DFT-HSE06 gives CsNaP2S6 (space group C2, #5) a calculated band-gap energy of 3.74 eV.